First-principles data

formula & space group & method & result \\
\hline
Cu$_2$SSeTeZr & C2/m & PET-OMAD-S+D3(BJ) (machine-learned potential) & isotropic shear modulus μ (Hill approximation) 22.20 GPa; Young's modulus E in the Hill approximation 58.17 GPa; ν (Hill average) 0.310; aggregate compressional wave velocity V$_P$ 3.622 km s⁻¹; speed of sound (shear waves, polycrystal) 1.901 km s⁻¹; θ$_D$ from elastic constants 231.0 K \\
BiLiSr & Pnma & PBEsol & theoretical energy gap 0.52 eV \\